Simulation summary

We ran rev-vdW-DF2 on the band of the Si-O stretch of OH bonded to Si (mixed with the motion of the slab's own bonds; the lower in wavenumber of 2 such; 4 modes per cell) at the reacting site before the step O-H* + O-Ru(C5H5)* → (O)2Ru* + CpH (earlier: RuCp2 binds at O-H and loses Cp as CpH) on amorphous SiO2 with 4.1 OH/nm² (1.5 nm² cell) (remark: such values missed their lab check in r2SCAN+rVV10; one small patch, and a learned potential made the glass) and found that its harmonic wavenumber (intensity-weighted mean) is 899 cm-1.